Q: What does HSE06 give for the (010) surface of YSc5P6 (space group C2/m) (16.9 Å film)?
A: The work function is 4.40 eV.

Task: estimate the HISS result for the (110) facet of In3CuAu2Y2Ca (space group Amm2, orthorhombic) (7.1 Å film).
Answer: work function 3.31 eV

Q: What does PBEsol give for the (311) facet of L12 Ir3Ti (space group Pm-3m, cubic) (3.5 Å film)?
A: The work function is 4.71 eV.

Q: What does PBEsol give for the (001) facet of Au-Zn-Al compound Au5Zn2Al2 (space group C2/m, monoclinic) (5.2 Å film)?
A: The work function is 4.70 eV.

Task: estimate the LDA result for the (110) facet of Nb-Ru-Al compound NbRu2Al (space group P4/mmm, tetragonal) (8.7 Å film).
Answer: work function 4.83 eV

Q: What does r2SCAN+D3(BJ) give for a 2D form of Sc4C2F3 (space group P-3m1, trigonal) (2 layers)?
A: The work function is 3.68 eV.

Q: What does HSE06 give for the (101) surface of V5Ir4Pt (space group P4/mmm) (10.7 Å film)?
A: The work function is 4.23 eV.

Task: estimate the PBEsol result for the (010) facet of La4CSe3 (space group P2/c, monoclinic) (8.4 Å film).
Answer: work function 2.83 eV

Task: estimate the HSE12s result for the (110) facet of Nb-Mo compound NbMo3 (space group Fm-3m, cubic) (8.9 Å film).
Answer: work function 4.55 eV

Task: estimate the rVV10 result for a 2D form of manganese disulfide (MnS2) (space group P-3m1, trigonal) (1 layer).
Answer: work function 5.86 eV

Q: What does PBEsol give for the (100) facet of Ti3CN2 (space group P4/nmm, tetragonal) (6.0 Å film)?
A: The work function is 3.55 eV.

Task: estimate the r2SCAN+rVV10 result for the (100) facet of ytterbium ruthenium silicide YbRu2Si2 (space group I4/mmm, tetragonal) (6.2 Å film).
Answer: work function 4.43 eV

Q: What does PBEsol give for a substitutional vanadium impurity at the W site in a sheet of WOF3 (1 in 4)?
A: The work function is 6.04 eV.

Task: estimate the rVV10 result for a 2D form of Pt3VS2Se6 (space group Pm, monoclinic) (2 layers).
Answer: work function 5.20 eV

Q: What does rVV10 give for a 2D form of TaZr3Se7Te (space group Cm, monoclinic) (1 layer)?
A: The work function is 5.09 eV.

Q: What does SOGGA give for the (100) facet of Ca-Zn-Al compound CaZn3Al (space group I4mm, tetragonal) (10.4 Å film)?
A: The work function is 3.76 eV.

Q: What does HISS give for a (100) surface slab of zirconium tantalum carbide Zr3Ta2C5 (about 14 Å thick ({211} on the underlying cubic axes), with Al for the outermost Ta)?
A: The work function is 5.22 eV.

Task: estimate the HSE06 result for a (10-10) surface slab of Y-Zn-Ga compound YZn2Ga (about 7 Å thick (on the ordered crystal's own axes), with La for the outermost Y).
Answer: work function 2.58 eV

Q: What does LDA give for the (110) surface of Zr3Se4 (space group C2/m) (10.4 Å film)?
A: The work function is 4.50 eV.

Q: What does r²SCAN give for the (100) facet of Pd-Ga-Al compound PdGaAl (space group I4mm, tetragonal) (5.0 Å film)?
A: The work function is 4.68 eV.

Q: What does optB86b-vdW give for a (001) film of TiNiAl2 (about 12 Å thick (on the ordered crystal's own axes), with Ag for the outermost Al)?
A: The work function is 4.40 eV.

Q: What does r²SCAN give for the (101) surface of CaRhSb2 (space group P4/nmm) (7.9 Å film)?
A: The work function is 4.31 eV.

Task: estimate the r²SCAN result for the (11-20) facet of lanthanum yttrium selenide LaY4Se5 (space group R-3m, rhombohedral) (6.1 Å film).
Answer: work function 2.63 eV

Task: estimate the BEEF-vdW result for the (100) facet of yttrium ruthenium fluoride Y2RuF2 (space group I4/mmm, tetragonal) (5.2 Å film).
Answer: work function 3.34 eV

Task: estimate the PBEsol result for the (11-20) facet of titanium nickel sulfide Ti3NiS6 (space group R-3, rhombohedral) (5.8 Å film).
Answer: work function 5.25 eV

Task: estimate the r²SCAN result for the (10-10) facet of Sr-Pt-In compound SrPtIn (space group P-62m, hexagonal) (6.6 Å film).
Answer: work function 2.59 eV

Q: What does HSE06 give for the (311) facet of W-Rh compound WRh3 (space group Pm-3m, cubic) (10.4 Å film)?
A: The work function is 4.47 eV.

Task: estimate the r²SCAN result for a (001) surface slab of Pt-Ni-Al compound Pt6Ni2Al (about 8 Å thick (on the ordered crystal's own axes), with Rh for the outermost Pt).
Answer: work function 4.71 eV

Q: What does PBEsol give for the (11-20) facet of rubidium manganese vanadium chloride RbMnVCl6 (space group P312, trigonal) (12.6 Å film)?
A: The work function is 5.40 eV.

Task: estimate the HSE06 result for a (010) surface slab of Au-Zn-Al compound Au2Zn2Al (about 14 Å thick (on the ordered crystal's own axes), with Pd for the outermost Au) (remark: doubtful: the cells may differ in a second way, such as a distortion that only some of them made, so their differences needn't come from the stated change).
Answer: work function 4.35 eV

Q: What does LDA give for the (11-20) facet of iridium silicide Ir3Si2 (space group P-3m1, trigonal) (6.0 Å film)?
A: The work function is 5.16 eV.

Q: What does HSE06 give for the (11-20) facet of ordered Ca2AgIn0.5Ga0.5 (space group R-3m, rhombohedral) (5.2 Å film)?
A: The work function is 3.04 eV.